amorphous In-Ga-Zn-O (In:Ga:Zn = 2:1:2), hydroxyl's O at interstitial H (charge +1); LAK ΔSCF on r2SCAN geometries (remark: a learned potential made the glass; without the cell's charged background, about 0.2 eV higher per unit of positive charge; some sites aren't minima in HSE06; some sites include a lasting rearrangement of the glass); mean O 1s core-level binding-energy shift over 14 sites (relative to the O mean in the defect-free film) 1.57 eV; shift in O 1s core-electron binding energy (ΔCEBE) from the O average of the film without defects, minimum of 14 sites 0.90 eV; maximum ΔE$_B$(O 1s) over 14 sites, referenced to the mean for O in the defect-free film 2.59 eV; relative O 1s binding energy (O mean in the defect-free film set to zero), mean across the 3 sites with 2 In + 1 Zn coordination 1.22 eV; relative O 1s binding energy (O mean in the defect-free film set to zero), mean across the 3 sites with 1 In + 1 Zn coordination 1.32 eV
Si2N2O on Si(001), N atom (bonded to 3 Si at 1.77 to 1.83 Å; 0.1 Å into the Si from the interface) in a stack; r2SCAN ΔSCF on HSE06 geometries (remark: atoms' shifts narrowly missed their lab check; one small model of the interface; includes this model's interface dipole); N 1s binding energy shift relative to the average inside the amorphous Si$_2$N$_2$O -0.08 eV
non-crystalline Al$_2$O$_3$, reaction Al-O + H2O → Al-OH + H-O of one molecule with one Al-O bond, averaged over 3 representative bonds; r2SCAN+rVV10 (remark: this method missed its lab check on reaction energies; a learned potential made the glass; the search is unsure in glasses with a metal; many such bonds gave no path; at some sites the attacked bond doesn't fully break; at some sites it includes a lasting rearrangement of the glass); reaction energy relative to the gas-phase molecule and the pristine glass (negative = exothermic) 0.52 eV
uncoated Cu$_2$O(111) substrate, ordered monolayer of the thiol C7H8S (R-SH → RS* + H*, R = benzyl, H* on a surface anion), molecular coverage 3.23 nm⁻², 1 per periodic cell; optB88-vdW on rev-vdW-DF2 geometries (remark: not checked against measurements; a non-stoichiometric surface may be more stable; includes a rearrangement of the surface); energy of reaction per attached molecule starting from the unfunctionalised substrate and the gas (negative if downhill) -2.28 eV
an O vacancy near the interface of amorphous HfO2 on amorphous In3GaZn2O8, 5.5 Å into the amorphous In3GaZn2O8 from interface 2, at a site bonded to 1 Ga + 1 In + 1 Zn; hybrid DFT (HSE06) (remark: one site in one model; one charge is only metastable; the glass itself may hold the carrier; a nearby site is lower; a lower state of another sort isn't counted; not converged with the cell's size; a lower structure may be missing; this method missed its lab check); E$_t$ − E$_v$ (+2/0), a-HfO$_2$ 2.70 eV; energy from the +2/0 transition level up to the amorphous HfO$_2$ CBM 2.85 eV
polar orthorhombic (Pca21) HfO$_2$ with Ce on 6.25% of the cation sites, (111) film, +1% epitaxial strain, one Hf$_{30}$Ce$_2$O$_{64}$ SQS supercell; r2SCAN+rVV10; average Born effective charge of Ce 5.44 e; average Born effective charge of Hf 5.23 e; average Born effective charge of O -2.62 e
polar orthorhombic ZrO$_2$ (space group 29) with cation-site Nd at 12.5% and compensating O vacancies on 3.12% of the O sublattice, unstressed, disorder represented by a single Zr$_{28}$Nd$_4$O$_{62}$ quasirandom cell; r2SCAN+rVV10 (remark: not checked against measurements; the polar phase is strongly distorted); a-axis lattice parameter 5.257 Å; cell parameter b 5.133 Å; lattice parameter c 5.175 Å
Re on W's site in amorphous WN, mean over sites; RPBE on r2SCAN geometries (remark: not checked against measurements; a learned potential made the glass; some hops don't start from their lowest state; sites were chosen for an easy hop of the host's atom); binding energy to a neighboring W vacancy (positive = attractive) 0.01 eV; hopping barrier to a neighbouring vacant W site 1.22 eV; excess activation energy of vacancy-mediated hopping over W's own (hop barrier difference less vacancy binding) -0.01 eV
KIn$_4$ (I4/mmm, tetragonal), structure optimized with r2SCAN; HSE06 + Boltzmann transport with a constant mean free path (remark: not checked against measurements); Δρ$_⊥$/ρ$_0$ (orbital, averaged over three axes, Bλ = 100 T·nm) 3.2 %; Δρ$_⊥$/ρ$_0$ (orbital, averaged over three axes, Bλ = 1000 T·nm) 81 %; longitudinal orbital MR ratio [ρ(B) − ρ(0)]/ρ(0) at Bℓ = 100 T nm, three-axis mean 1.3 %; longitudinal orbital MR ratio [ρ(B) − ρ(0)]/ρ(0) at Bℓ = 1000 T nm, three-axis mean 18 %
amorphous In-Ga-O with In:Ga = 2:1, O atom (bonded to 3 In and 1 Ga; 3.85 Å from the defect) at interstitial H (charge -1; as H on metal; nearest metals In at 1.8 Å, In at 2.2 Å, In at 2.5 Å, In at 3.0 Å and In at 3.2 Å); DFT (r2SCAN) (remark: such values missed their lab check; a learned potential made the glass; usually not the lowest form at this charge; includes a lasting rearrangement of the glass); ¹⁷O quadrupolar coupling constant C_Q -1.14 MHz; η$_Q$ 0.33
amorphous In-Ga-Zn-O (In:Ga:Zn = 4:1:1), O atom (bonded to 3 In at 2.00 to 2.11 Å), melt-quench model no. 2, without defects; HSE06 on r2SCAN geometries (remark: such values missed their lab check; a learned potential made the glass); ¹⁷O quadrupolar coupling constant C_Q 5.51 MHz
thermal ALD of Mo on Mo(321) using MoCl$_4$ and Si$_2$H$_6$, doses: 10 Pa for 2 s then 100 Pa for 10 s, with 5 s purges; a mean-field microkinetic model on optB88-vdW//rev-vdW-DF2 (worse than guessing on published processes) (remark: this model missed its lab check; every site acts as a step edge in the model; some by-products' volatility is assumed; self-limited growth, with solid Mo3Si favoured); net growth per cycle (GPC) of Mo at 100 °C 8.9 atoms/nm²; net growth per cycle (GPC) of Mo at 200 °C 7.4 atoms/nm²
the reaction AlH2(CH3)* → AlH2* + CH3* on Al/Co-terminated CoAl(110); harmonic transition-state theory on RPBE//rev-vdW-DF2 (remark: no saddle, as the path falls straight to the products); log10 of the rate constant of the forward reaction in s⁻¹ at 200 °C -2.9; log10 of the rate constant of the forward reaction in s⁻¹ at 300 °C -0.4; log10 of the rate constant of the forward reaction in s⁻¹ at 400 °C 1.3; common logarithm of the rate constant of the back reaction in s⁻¹ per site, at 300 °C and unit coverages 8.5; common logarithm of the reaction probability per molecule striking the surface from the gas at 300 °C 0.0
W$_2$C (P$\bar{3}$1m, trigonal), silicon substituting for carbon, most stable of the symmetry-inequivalent sites, chemical-potential limits from the pure elements or the onset of spontaneous vacancies, other compounds neglected; DFT (r2SCAN) (remark: not checked against measurements); heat of solution of bulk silicon at the W-rich limit 3.34 eV; heat of solution of bulk silicon at the C-rich limit 3.42 eV
diamond (C), substitutional nickel, defect charge -1, spin moment 3 μ$_B$, concentration 1·10²⁰ cm⁻³, neglecting scattering by free electrons and holes; HSE06 (partly with r2SCAN force constants) + T-matrix and Boltzmann transport (remark: the same calculation in r2SCAN missed its lab check on dopants that give free carriers; leaves out scattering by the defect's spin or reorientation; from a small supercell, whose images affect the defect strongly); phonon thermal conductivity at 200 K 1130 W/m-K; phonon thermal conductivity at 400 K 569 W/m-K; phonon thermal conductivity at 600 K 483 W/m-K
isolated neutral Nb–Os diatomic system, lowest-energy electronic state found; scalar-relativistic r2SCAN; energy of the next electron configuration found above the lowest at 1.8 Å separation 0.27 eV; energy of the next electron configuration found above the lowest at 2 Å separation 0.17 eV